Relaxed structures from a DFT study of the reaction Si-C + H2S → Si-SH + H-C of one molecule with one Si-C bond in amorphous SiOCN with 11% H (modelled as Si40O40N18C10H14)

They can include metastable forms, forms that only their symmetry keeps from distorting, and reference structures, such as a clean host or a free molecule. Many lattices were held, and may come from another functional. Learned potentials proposed many of the starting structures, and made any amorphous part.

A cell of the film with the gas or its products, at a minimum along the reaction's path (10 C, 16 H, 18 N, 40 O, 1 S and 40 Si atoms), relaxed in r2SCAN+rVV10:
125
Lattice="11.2097 -0.1051 0.1623 -0.1026 11.5566 -0.0833 0.1609 -0.0828 11.475" pbc="T T T"
Si 4.446 4.34 0.117
H 6.243 1.784 0.16
Si 5.175 7.052 0.176
C 6.131 0.704 0.352
O 10.288 9.015 0.428
Si 0.554 9.793 0.42
O 11.19 1.134 0.476
Si 3.467 9.254 0.499
Si 8.269 7.161 0.573
N 1.856 8.681 0.589
C 6.722 6.139 0.71
Si 7.907 0.289 0.925
Si 4.321 0.557 0.953
H 0.259 3.706 1.027
O 4.524 8.184 1.13
O 8.796 1.635 1.293
O 3.812 10.609 1.348
H 1.679 8.081 1.396
Si 10.384 1.638 1.763
N 4.906 4.194 1.828
N 0.021 3.21 1.882
O 8.93 7.124 2.023
O 0.521 10.36 1.976
O 4.02 1.687 2.144
Si 6.174 5.314 2.243
O 7.778 10.894 2.171
N 7.629 4.591 2.807
Si 4.557 2.975 3.05
Si 8.757 5.897 3.059
N 10.509 0.684 3.174
O 10.137 5.155 3.243
O 5.795 6.433 3.409
Si 11.201 3.972 3.48
O 6.869 8.875 3.535
Si 10.881 10.651 3.456
Si 7.899 10.127 3.588
O 6.022 2.623 3.709
N 9.545 9.58 3.847
O 8.477 2.053 3.924
Si 7.469 3.311 3.948
H 3.331 4.849 3.945
O 1.142 5.04 3.912
H 0.758 7.915 3.865
Si 6.669 7.477 4.336
Si 9.914 1.577 4.484
C 3.801 4.044 4.527
C 8.407 6.833 4.545
O 10.844 2.896 4.65
H 4.811 4.462 4.706
O 0.578 10.875 4.706
C 0.257 7.676 4.814
H 2.841 11.477 4.777
Si 9.667 8.181 4.909
O 7.438 11 4.904
Si 0.554 5.882 5.236
S 4.148 0.266 5.352
N 7.834 4.017 5.463
H 0.742 8.314 5.568
H 3.69 1.467 5.745
Si 8.664 5.512 5.743
O 5.875 7.776 5.714
N 9.818 0.576 5.859
N 10.318 5.203 6.144
Si -0.004 11.504 6.121
Si 3.146 4.721 6.24
O 3.89 6.183 6.176
Si 8.218 0.161 6.283
O 1.634 5.356 6.325
O 9.169 8.627 6.41
O 7.407 1.542 6.613
O 0.842 1.242 6.828
Si 7.752 3.11 6.915
Si 4.86 7.265 6.868
O 7.922 6.094 7.027
O 0.077 10.379 7.295
O 8.269 10.783 7.517
O 3.324 3.846 7.633
O 4.254 8.556 7.624
H 3.349 11.339 7.615
Si 10.49 4.447 7.68
H 1.686 7.663 7.78
Si 8.648 9.217 7.821
N 9.175 3.352 7.87
O 0.534 3.61 7.944
N 6.548 3.855 7.894
O 5.52 6.351 8.012
Si 6.887 5.53 8.112
Si 0.604 2.02 8.256
O 7.213 8.697 8.431
N 3.146 10.896 8.508
C 1.711 8.308 8.666
Si 0.331 9.534 8.724
O 10.565 5.688 8.763
Si 3.325 9.231 8.787
O 4.752 2.103 8.986
Si 3.303 2.91 9.006
N 2.052 1.724 9.083
Si 6.153 2.863 9.235
C 9.831 8.667 9.173
N 10.405 1.495 9.425
O 7.496 1.902 9.401
Si 9.009 2.576 9.431
C 7.776 6.153 9.542
Si 9.565 6.698 9.531
H 1.57 7.656 9.54
Si 2.483 0.223 9.847
Si 7.062 7.827 9.786
O 5.537 7.697 10.223
C 0.773 10.735 10.198
O 3.775 9.402 10.371
N 6.014 3.896 10.598
Si 10.674 0.308 10.674
C 3.108 3.609 10.746
N 8.82 3.739 10.726
H 6.242 0.187 10.813
H 2.419 4.463 10.759
Si 7.441 4.855 10.833
Si 9.288 9.392 10.828
H 9.679 4.213 11.004
N 9.056 11.085 11.051
O 3.426 0.658 11.151
H 2.61 2.778 11.249
O 9.725 6.47 11.169
N 7.896 8.486 11.209
O 4.214 5.841 11.463

A cell of the film with the gas or its products, at a minimum along the reaction's path (10 C, 16 H, 18 N, 40 O, 1 S and 40 Si atoms), relaxed in r2SCAN+rVV10:
125
Lattice="11.2097 -0.1051 0.1623 -0.1026 11.5566 -0.0833 0.1609 -0.0828 11.475" pbc="T T T"
Si 4.435 4.332 0.112
H 6.236 1.781 0.155
Si 5.163 7.045 0.169
C 6.124 0.701 0.346
O 10.278 9.005 0.42
Si 0.543 9.786 0.415
O 11.183 1.129 0.468
Si 3.458 9.249 0.491
Si 8.257 7.155 0.566
N 1.847 8.675 0.583
C 6.71 6.133 0.703
Si 7.899 0.286 0.921
Si 4.313 0.551 0.945
H 0.266 3.693 1.022
O 4.514 8.177 1.121
O 8.79 1.63 1.288
O 3.807 10.603 1.336
H 1.672 8.08 1.395
Si 10.38 1.632 1.758
N 4.896 4.188 1.824
N 0.021 3.201 1.878
O 8.917 7.118 2.017
O 0.506 10.352 1.969
O 4.013 1.684 2.132
Si 6.162 5.309 2.237
O 7.765 10.895 2.17
N 7.616 4.585 2.801
Si 4.545 2.968 3.044
Si 8.745 5.89 3.052
N 10.501 0.679 3.169
O 10.124 5.144 3.228
O 5.785 6.43 3.401
Si 11.193 3.968 3.473
O 6.858 8.872 3.533
Si 10.875 10.646 3.453
Si 7.888 10.124 3.584
O 6.01 2.612 3.706
N 9.532 9.579 3.845
O 8.466 2.047 3.919
Si 7.457 3.305 3.942
H 3.317 4.841 3.936
O 1.13 5.039 3.906
H 0.747 7.909 3.86
Si 6.658 7.472 4.33
Si 9.905 1.573 4.478
C 3.788 4.037 4.519
C 8.397 6.827 4.538
O 10.834 2.893 4.645
H 4.798 4.457 4.699
O 0.566 10.868 4.702
C 0.246 7.672 4.809
Si 9.656 8.177 4.903
O 7.416 10.999 4.901
Si 0.543 5.878 5.232
S 4.004 0.235 5.312
N 7.822 4.011 5.457
H 3.093 1.19 5.57
H 0.733 8.312 5.56
Si 8.653 5.507 5.736
O 5.865 7.767 5.708
H 5.001 0.964 5.844
N 9.808 0.573 5.854
N 10.306 5.197 6.137
Si -0.012 11.496 6.113
Si 3.134 4.714 6.235
O 3.875 6.178 6.169
Si 8.212 0.155 6.279
O 1.622 5.348 6.322
O 9.156 8.621 6.405
O 7.392 1.535 6.605
O 0.831 1.237 6.821
Si 7.742 3.106 6.91
Si 4.847 7.258 6.86
O 7.91 6.088 7.02
O 0.064 10.376 7.292
O 8.259 10.777 7.511
O 3.313 3.844 7.63
O 4.246 8.55 7.618
H 3.3 11.325 7.596
Si 10.479 4.441 7.673
H 1.675 7.66 7.768
Si 8.637 9.21 7.816
N 9.165 3.345 7.863
O 0.523 3.603 7.938
N 6.537 3.849 7.887
O 5.507 6.343 8.003
Si 6.875 5.525 8.105
Si 0.593 2.013 8.251
O 7.201 8.692 8.425
N 3.14 10.89 8.503
C 1.701 8.302 8.656
Si 0.32 9.527 8.719
O 10.553 5.681 8.757
Si 3.315 9.225 8.778
O 4.743 2.097 8.977
Si 3.292 2.902 8.999
N 2.042 1.716 9.075
Si 6.143 2.857 9.229
C 9.82 8.66 9.167
N 10.394 1.488 9.419
O 7.485 1.895 9.393
Si 8.999 2.57 9.425
C 7.764 6.147 9.535
Si 9.553 6.691 9.525
H 1.56 7.647 9.529
Si 2.473 0.216 9.841
Si 7.05 7.821 9.78
O 5.524 7.688 10.215
C 0.762 10.728 10.192
O 3.763 9.396 10.363
N 6.003 3.889 10.592
Si 10.664 0.301 10.669
C 3.098 3.599 10.741
N 8.808 3.731 10.719
H 6.237 0.185 10.806
H 2.408 4.454 10.752
Si 7.429 4.849 10.827
Si 9.277 9.385 10.823
H 9.667 4.203 11.003
N 9.047 11.078 11.048
O 3.418 0.653 11.142
H 2.6 2.769 11.243
O 9.712 6.463 11.162
N 7.884 8.48 11.203
O 4.202 5.832 11.457

A cell of the film with the gas or its products, at a minimum along the reaction's path (10 C, 16 H, 18 N, 40 O, 1 S and 40 Si atoms), relaxed in r2SCAN+rVV10:
125
Lattice="11.2097 -0.1051 0.1623 -0.1026 11.5566 -0.0833 0.1609 -0.0828 11.475" pbc="T T T"
H 2.575 2.689 0.174
Si 4.452 4.349 0.203
Si 5.204 7.034 0.194
O 10.403 8.908 0.383
Si 0.612 9.788 0.398
Si 4.63 0.329 0.52
O 11.188 1.171 0.481
Si 3.508 9.243 0.466
Si 8.313 7.113 0.59
N 1.91 8.682 0.566
C 6.747 6.125 0.744
Si 7.97 0.126 0.813
H 0.05 3.795 1.105
O 4.559 8.187 1.126
O 8.734 1.543 1.212
O 3.858 10.632 1.247
H 1.726 8.03 1.329
O 4.912 1.594 1.492
Si 10.312 1.637 1.748
N 4.946 4.211 1.875
O 0.518 10.377 1.941
O 8.993 7.086 2.029
N 11.076 3.133 2.099
O 7.751 10.864 2.149
Si 6.216 5.301 2.291
H 2.631 1.236 2.525
Si 4.746 2.692 2.664
N 7.682 4.567 2.831
Si 8.815 5.875 3.084
N 10.455 0.671 3.154
O 10.244 5.227 3.32
O 5.788 6.399 3.443
Si 10.865 10.642 3.428
S 2.861 2.136 3.498
O 6.85 8.859 3.535
Si 11.214 3.949 3.581
Si 7.883 10.113 3.576
O 5.932 2.709 3.787
H 0.661 7.778 3.763
N 9.529 9.566 3.818
O 8.399 2.007 3.931
Si 7.439 3.305 3.985
O 1.175 4.925 4.151
Si 6.657 7.463 4.343
Si 9.854 1.542 4.478
C 8.389 6.822 4.544
O 10.755 2.865 4.702
H 3.632 4.368 4.733
O 0.56 10.863 4.671
C 0.227 7.657 4.766
Si 9.655 8.172 4.89
O 7.426 10.977 4.907
Si 0.501 5.904 5.331
H 0.784 8.347 5.416
N 7.792 4 5.493
O 5.836 7.752 5.705
H 3.406 2.982 5.847
C 3.772 4.007 5.756
Si 8.612 5.507 5.753
N 9.806 0.544 5.859
H 4.84 3.999 5.992
Si -0.006 11.463 6.099
N 10.242 5.193 6.157
Si 8.211 0.131 6.297
O 9.162 8.621 6.389
O 7.393 1.512 6.635
O 1.418 5.613 6.637
O 3.557 6.647 6.572
O 0.865 1.144 6.877
Si 7.712 3.088 6.942
Si 2.956 5.153 6.915
O 7.878 6.117 7.025
Si 4.89 7.442 6.972
O 0.046 10.314 7.255
O 8.276 10.753 7.533
H 1.819 7.838 7.612
H 3.687 -0.081 7.747
Si 10.451 4.412 7.663
O 4.533 8.817 7.729
O 0.495 3.539 7.792
Si 8.696 9.188 7.823
N 9.125 3.337 7.897
N 6.508 3.867 7.902
O 5.511 6.369 7.999
Si 6.869 5.534 8.119
Si 0.567 1.998 8.241
O 3.05 4.44 8.407
N 3.081 10.973 8.386
O 7.275 8.659 8.454
C 1.827 8.365 8.571
Si 0.386 9.513 8.687
O 10.571 5.588 8.805
Si 3.395 9.342 8.76
O 4.599 2.301 9.001
C 9.904 8.591 9.146
N 1.981 1.825 9.165
Si 6.072 2.917 9.254
Si 3.156 3.077 9.329
N 10.368 1.477 9.422
O 7.406 1.922 9.411
Si 8.955 2.549 9.447
H 1.722 7.602 9.355
Si 9.587 6.63 9.538
C 7.782 6.113 9.553
Si 2.482 0.274 9.766
Si 7.114 7.797 9.808
C 0.832 10.746 10.169
O 5.588 7.696 10.252
O 3.829 9.447 10.343
H 6.657 0.157 10.357
N 5.982 3.906 10.639
Si 10.736 0.303 10.667
N 8.791 3.696 10.754
Si 9.403 9.298 10.801
Si 7.433 4.829 10.86
O 3.574 0.622 10.954
H 9.659 4.173 11.001
N 9.206 10.979 11.04
C 3.066 3.502 11.126
O 9.744 6.393 11.175
N 7.985 8.44 11.211
H 6.409 10.275 11.237
H 2.318 4.292 11.268
C 6.39 11.376 11.302
O 4.221 5.841 11.474

A cell of the film after the reaction (10 C, 16 H, 18 N, 40 O, 1 S and 40 Si atoms), relaxed in r2SCAN+rVV10:
125
Lattice="11.2097 -0.1051 0.1623 -0.1026 11.5566 -0.0833 0.1609 -0.0828 11.475" pbc="T T T"
H 2.575 2.692 0.176
Si 4.452 4.351 0.205
Si 5.206 7.037 0.196
O 10.405 8.911 0.385
Si 0.614 9.789 0.398
Si 4.632 0.332 0.515
O 11.188 1.17 0.481
Si 3.511 9.247 0.462
Si 8.317 7.113 0.592
N 1.913 8.685 0.563
C 6.748 6.127 0.746
Si 7.972 0.127 0.812
H 0.05 3.796 1.107
O 4.561 8.191 1.126
O 8.736 1.543 1.214
O 3.861 10.637 1.243
H 1.731 8.035 1.329
O 4.911 1.601 1.482
Si 10.314 1.636 1.749
N 4.946 4.213 1.877
O 0.521 10.376 1.942
O 9 7.081 2.029
N 11.081 3.131 2.101
O 7.752 10.864 2.148
Si 6.216 5.303 2.292
H 2.63 1.245 2.505
Si 4.748 2.692 2.661
N 7.68 4.567 2.831
Si 8.816 5.872 3.086
N 10.457 0.67 3.155
O 10.239 5.217 3.328
O 5.787 6.402 3.444
Si 10.867 10.641 3.429
S 2.863 2.13 3.491
O 6.852 8.861 3.536
Si 11.219 3.946 3.583
Si 7.885 10.114 3.576
O 5.936 2.703 3.782
H 0.658 7.779 3.761
N 9.53 9.566 3.818
O 8.409 2.014 3.933
Si 7.441 3.305 3.984
O 1.178 4.929 4.149
Si 6.658 7.464 4.342
Si 9.861 1.542 4.48
C 8.389 6.823 4.543
O 10.77 2.859 4.706
H 3.642 4.354 4.741
O 0.562 10.861 4.673
C 0.226 7.659 4.765
Si 9.654 8.172 4.891
O 7.428 10.98 4.906
Si 0.501 5.906 5.33
H 0.783 8.348 5.414
N 7.789 4.002 5.494
O 5.838 7.752 5.706
H 3.341 2.975 5.845
C 3.75 3.985 5.764
Si 8.612 5.507 5.753
N 9.809 0.544 5.861
H 4.813 3.933 6.02
Si -0.005 11.462 6.1
N 10.242 5.192 6.154
Si 8.213 0.132 6.297
O 9.16 8.621 6.389
O 7.395 1.513 6.635
O 1.417 5.617 6.636
O 3.563 6.637 6.568
O 0.868 1.142 6.879
Si 7.712 3.09 6.943
Si 2.953 5.149 6.915
O 7.882 6.118 7.027
Si 4.891 7.44 6.97
O 0.046 10.313 7.256
O 8.276 10.754 7.533
H 1.817 7.832 7.616
H 3.671 -0.083 7.733
Si 10.451 4.414 7.662
O 4.529 8.816 7.723
O 0.495 3.539 7.788
Si 8.695 9.189 7.823
N 9.124 3.339 7.898
N 6.507 3.869 7.902
O 5.515 6.373 8.002
Si 6.871 5.536 8.12
Si 0.567 1.998 8.241
O 3.047 4.442 8.41
N 3.077 10.973 8.381
O 7.274 8.663 8.457
C 1.827 8.363 8.572
Si 0.386 9.512 8.688
O 10.571 5.59 8.803
Si 3.394 9.342 8.757
O 4.599 2.305 9.002
C 9.903 8.591 9.146
N 1.981 1.827 9.164
Si 6.072 2.92 9.255
Si 3.155 3.079 9.331
N 10.368 1.48 9.422
O 7.406 1.926 9.411
Si 8.955 2.552 9.447
H 1.723 7.603 9.36
Si 9.588 6.63 9.538
C 7.784 6.114 9.554
Si 2.481 0.275 9.762
Si 7.115 7.799 9.811
C 0.832 10.746 10.167
O 5.589 7.698 10.254
O 3.831 9.45 10.339
H 6.662 0.163 10.356
N 5.983 3.909 10.641
Si 10.736 0.304 10.666
N 8.792 3.698 10.755
Si 9.404 9.299 10.802
O 3.575 0.622 10.949
Si 7.433 4.831 10.861
H 9.66 4.176 11.001
N 9.206 10.98 11.039
C 3.066 3.505 11.128
O 9.747 6.394 11.174
N 7.987 8.44 11.213
H 6.411 10.279 11.23
H 2.318 4.295 11.27
C 6.392 11.379 11.299
O 4.223 5.843 11.478

A cell of the film after the gas was taken out (10 C, 14 H, 18 N, 40 O and 40 Si atoms), relaxed in r2SCAN+rVV10:
122
Lattice="11.2097 -0.1051 0.1623 -0.1026 11.5566 -0.0833 0.1609 -0.0828 11.475" pbc="T T T"
Si 4.443 4.34 0.12
H 6.249 1.799 0.176
Si 5.176 7.053 0.175
C 6.135 0.718 0.36
O 10.291 9.01 0.423
Si 0.555 9.792 0.417
O 11.196 1.129 0.474
Si 3.473 9.262 0.486
Si 8.269 7.158 0.572
N 1.863 8.685 0.574
C 6.721 6.138 0.709
Si 7.912 0.292 0.928
Si 4.325 0.561 0.962
H 0.285 3.692 1.029
O 4.527 8.192 1.12
O 8.806 1.635 1.293
O 3.821 10.61 1.341
H 1.694 8.081 1.381
Si 10.396 1.633 1.765
N 4.905 4.189 1.83
N 0.042 3.198 1.885
O 8.93 7.116 2.022
O 0.521 10.353 1.973
O 4.025 1.669 2.178
Si 6.172 5.312 2.243
O 7.777 10.897 2.173
N 7.621 4.584 2.809
Si 4.555 2.98 3.058
Si 8.755 5.887 3.056
N 10.512 0.679 3.175
O 10.13 5.135 3.227
O 5.793 6.435 3.404
Si 11.204 3.967 3.479
O 6.873 8.874 3.533
Si 10.889 10.646 3.459
Si 7.903 10.127 3.588
O 6.016 2.611 3.721
N 9.546 9.578 3.845
O 8.478 2.05 3.924
H 3.312 4.837 3.947
O 1.137 5.044 3.911
H 0.759 7.911 3.867
Si 7.464 3.304 3.953
Si 6.671 7.474 4.331
Si 9.916 1.574 4.483
C 3.797 4.042 4.531
C 8.408 6.827 4.542
O 10.845 2.893 4.65
H 4.804 4.475 4.7
O 0.577 10.864 4.707
C 0.256 7.674 4.814
Si 9.667 8.178 4.906
O 7.436 11 4.904
Si 0.553 5.881 5.239
N 7.831 4.014 5.465
H 0.739 8.314 5.568
Si 8.662 5.509 5.742
O 5.877 7.771 5.709
N 9.822 0.575 5.859
N 10.315 5.199 6.142
Si 0.002 11.498 6.116
Si 3.145 4.719 6.246
O 3.883 6.188 6.177
Si 8.223 0.16 6.283
O 1.632 5.352 6.327
O 9.167 8.621 6.408
O 7.413 1.539 6.616
O 0.849 1.229 6.836
Si 7.749 3.109 6.917
Si 4.86 7.266 6.862
O 7.919 6.093 7.024
O 0.077 10.372 7.292
O 8.272 10.779 7.515
O 4.263 8.569 7.61
H 3.275 11.381 7.613
O 3.321 3.866 7.652
Si 10.488 4.445 7.678
H 1.696 7.672 7.771
Si 8.65 9.213 7.819
N 9.171 3.354 7.873
O 0.53 3.604 7.937
N 6.544 3.856 7.894
O 5.519 6.355 8.009
Si 6.884 5.531 8.11
Si 0.602 2.016 8.256
O 7.214 8.697 8.431
N 3.158 10.915 8.504
C 1.721 8.317 8.657
Si 0.331 9.532 8.722
O 10.566 5.685 8.762
Si 3.333 9.244 8.774
O 4.745 2.108 8.993
Si 3.298 2.918 9.013
N 2.049 1.729 9.09
Si 6.148 2.865 9.235
C 9.833 8.664 9.172
N 10.401 1.494 9.426
O 7.491 1.904 9.402
Si 9.005 2.576 9.433
C 7.774 6.152 9.54
Si 9.565 6.695 9.53
H 1.59 7.662 9.532
Si 7.061 7.826 9.785
Si 2.482 0.231 9.856
O 5.534 7.694 10.219
C 0.774 10.735 10.195
O 3.781 9.423 10.357
N 6.009 3.899 10.598
Si 10.673 0.307 10.673
N 8.814 3.736 10.729
H 6.243 0.21 10.817
C 3.102 3.613 10.754
H 2.415 4.469 10.767
Si 7.438 4.855 10.832
Si 9.288 9.389 10.828
H 9.674 4.206 11.015
N 9.057 11.082 11.053
O 3.427 0.667 11.159
O 9.724 6.466 11.167
N 7.896 8.483 11.208
H 2.603 2.783 11.256
O 4.212 5.842 11.471

A cell of the film with the gas or its products, at a minimum along the reaction's path (10 C, 16 H, 18 N, 40 O, 1 S and 40 Si atoms), relaxed in r2SCAN+rVV10:
125
Lattice="11.8071 -0.0246 -0.1788 -0.0242 11.4162 0.0065 -0.1796 0.0069 11.4107" pbc="T T T"
Si 5.172 6.178 -0.058
O 5.851 7.692 -0.08
Si 9.999 10.102 -0.123
C 0.694 0.766 0.021
C 2.208 3.453 0.02
Si 7.662 4.732 0.315
C 3.279 6.551 0.325
Si 8.973 7.526 0.27
Si 10.736 3.902 0.436
H 3.782 10.564 0.517
N 1.49 9.318 0.61
C 4.229 9.578 0.615
O 3.979 1.257 0.736
N 6.061 5.053 1.018
Si 1.237 2.304 1.074
Si 2.903 8.384 1.087
C 9.144 4.289 1.349
Si 2.6 5.08 1.297
H 5.089 9.639 1.294
Si 0.644 10.64 1.346
N 10.803 9.989 1.393
O 11.712 3.051 1.473
H 9.004 3.342 1.888
N 9.14 7.662 1.961
H 9.253 5.081 2.103
Si 3.824 1.627 2.302
O 2.266 2.182 2.368
Si 5.357 4.223 2.389
O 3.819 4.741 2.353
H 0.28 5.373 2.35
O 5.096 2.596 2.533
H 8.289 7.772 2.511
Si 10.413 8.706 2.483
C 1.322 5.503 2.636
O 2.655 8.067 2.667
O 1.232 11.061 2.812
O -0.024 7.914 2.887
Si 1.385 7.236 3.278
H 4.68 8.219 3.317
O 3.76 0.404 3.36
H 1.527 4.771 3.429
H 8.353 1.744 3.596
N 6.35 4.401 3.745
S 5.929 7.974 3.752
H 6.678 5.353 3.911
O 9.855 9.225 3.921
Si 2.305 0.019 4.046
H 9.252 3.202 4.01
C 8.572 2.443 4.418
H 1.627 2.275 4.549
H 5.474 7.327 4.839
O 10.32 0.237 4.868
Si 7.019 3.34 4.941
O 1.534 7.525 4.881
O 2.518 10.044 4.868
C 1.648 1.368 5.168
Si 10.39 10.067 5.182
H 0.59 1.114 5.308
Si 9.509 1.436 5.649
Si 1.553 8.984 5.611
O 5.984 2.294 5.658
H 8.787 7.557 5.668
O 0.085 9.644 5.68
O 7.474 4.408 6.048
H 0.692 6.304 6.133
N 8.052 7.085 6.185
O 10.642 2.223 6.527
O 9.448 9.731 6.458
O 9.921 5.032 6.593
O 8.455 0.697 6.654
Si 2.292 1.912 6.85
Si 8.376 5.493 6.775
N 0.717 5.654 6.91
N 6.775 9.753 6.935
O 3.854 1.54 6.988
O 2.34 3.537 7.026
Si 5.405 1.943 7.136
O 5.552 7.323 7.111
O 2.031 8.68 7.1
O 3.536 5.876 7.223
Si 7.009 8.05 7.153
Si 8.277 10.599 7.195
Si 2.174 5.058 7.549
Si 11.17 5.139 7.623
O 4.015 10.271 7.738
O 6.021 0.632 7.867
Si 11.467 2.109 7.929
Si 5.593 10.493 8.033
N 1.173 1.301 8.077
O 5.765 3.191 8.103
Si 4.555 6.672 8.23
O 7.945 5.355 8.328
Si 2.829 9.323 8.34
N -0.075 3.733 8.695
O 10.636 6.215 8.744
N 7.531 7.891 8.802
O 8.437 10.486 8.809
O 10.621 1.143 8.927
N 2.057 5.28 9.274
C 3.648 7.966 9.261
Si 7.267 6.34 9.426
N 1.717 10.189 9.367
C 5.476 5.695 9.548
Si 1.587 0.482 9.6
Si 5.795 3.877 9.561
N 5.91 9.895 9.639
Si 7.574 9.372 9.655
O 3.04 1.197 9.801
Si 2.389 6.802 10.042
Si 0.953 4.232 10.09
N 0.834 7.552 10.066
Si 11.263 6.541 10.205
O 10.998 9.773 10.162
Si 0.717 9.215 10.409
Si 10.592 1.226 10.549
O 4.683 3.126 10.458
O 7.174 3.713 10.466
Si 4.819 8.869 10.513
O 10.122 2.749 10.803
Si 3.421 2.294 10.927
N 11.589 5.029 10.958
N 7.952 6.232 10.991
O 9.432 0.25 11.1
N 8.425 9.126 11.104
O 10.351 7.358 11.234

A cell of the film with the gas or its products, at a minimum along the reaction's path (10 C, 16 H, 18 N, 40 O, 1 S and 40 Si atoms), relaxed in r2SCAN+rVV10:
125
Lattice="11.8071 -0.0246 -0.1788 -0.0242 11.4162 0.0065 -0.1796 0.0069 11.4107" pbc="T T T"
O 10.565 7.312 -0.082
Si 10.016 10.079 -0.082
C 2.214 3.409 0.021
O 5.833 7.589 -0.044
C 0.601 0.844 0.07
Si 7.739 4.657 0.345
C 3.51 6.15 0.277
Si 8.993 7.478 0.288
C 4.279 9.81 0.257
Si 10.734 3.909 0.479
H 5.184 10.23 0.719
O 3.924 1.251 0.839
N 1.638 9.78 0.878
H 3.585 6.959 1.008
Si 1.216 2.328 1.094
N 6.171 4.96 1.073
Si 2.69 4.885 1.324
C 9.187 4.299 1.423
O 11.697 3.054 1.511
N 10.74 10.03 1.481
Si 0.498 10.87 1.494
Si 3.163 9.281 1.616
H 9.066 3.365 1.986
N 9.099 7.656 1.982
H 9.262 5.124 2.143
H 0.36 5.257 2.337
O 2.58 7.924 2.316
Si 3.791 1.693 2.396
O 2.249 2.308 2.396
Si 5.447 4.143 2.445
O 3.893 4.616 2.429
H 8.232 7.861 2.478
Si 10.385 8.686 2.513
O 5.178 2.517 2.583
C 1.394 5.444 2.617
O -0.058 7.868 2.893
S 4.795 9.488 3.044
O 0.999 11.347 2.984
Si 1.404 7.214 3.154
H 1.598 4.773 3.461
O 3.588 0.61 3.568
H 8.351 1.558 3.612
N 6.412 4.341 3.824
O 9.799 9.197 3.939
H 9.264 3.032 3.953
H 6.744 5.283 4.03
Si 2.113 0.232 4.198
H 4.244 9.022 4.176
C 8.592 2.287 4.4
H 1.803 2.516 4.712
O 1.705 7.586 4.736
O 10.423 0.145 4.985
Si 7.079 3.225 4.975
O 2.301 10.215 4.96
Si 10.377 9.959 5.229
C 1.588 1.613 5.301
H 0.5 1.576 5.384
H 8.767 7.429 5.602
Si 1.536 8.95 5.617
Si 9.54 1.35 5.678
O 6.005 2.22 5.694
O -0.004 9.367 5.743
H 0.805 6.163 6.05
O 7.657 4.228 6.09
N 8.037 6.961 6.133
O 9.414 9.623 6.476
O 8.455 0.618 6.65
O 10.607 2.211 6.571
O 10.047 5.116 6.617
Si 8.466 5.411 6.774
N 0.827 5.589 6.883
N 6.785 9.653 6.896
O 3.851 1.443 7.01
Si 2.303 1.91 6.99
O 5.579 7.271 7.143
Si 7.048 7.953 7.128
O 2.046 8.64 7.104
Si 5.413 1.833 7.159
Si 8.263 10.523 7.186
O 2.465 3.486 7.33
O 3.612 5.792 7.263
Si 2.238 5.046 7.636
Si 11.28 5.19 7.661
O 4.02 10.173 7.766
O 6.029 0.506 7.857
Si 11.441 2.111 7.973
Si 5.607 10.364 8.014
N 1.138 1.258 8.152
O 5.804 3.049 8.156
O 8.102 5.255 8.343
Si 4.615 6.592 8.262
Si 2.823 9.245 8.386
N -0.067 3.737 8.724
O 10.899 6.331 8.79
N 7.64 7.789 8.763
O 8.462 10.42 8.792
O 10.563 1.176 8.965
N 1.997 5.344 9.326
C 3.668 7.863 9.278
Si 7.378 6.241 9.406
C 5.598 5.593 9.528
N 1.767 10.14 9.471
Si 5.855 3.767 9.594
Si 7.639 9.271 9.62
N 5.973 9.729 9.58
Si 1.565 0.446 9.664
O 3.03 1.148 9.868
Si 0.955 4.225 10.122
Si 2.477 6.764 10.188
Si 11.385 6.57 10.333
O 11.125 9.735 10.343
O 4.713 3.065 10.512
O 7.231 3.623 10.509
N 0.995 7.59 10.509
Si 4.863 8.731 10.459
Si 10.524 1.263 10.583
Si 0.884 9.284 10.71
O 10.031 2.772 10.863
Si 3.426 2.253 10.981
N 11.598 5.001 10.999
N 8.005 6.164 10.998
O 9.409 0.211 11.092
N 8.474 9.066 11.082
H 3.617 10.642 11.148
Si 5.134 6.009 11.328
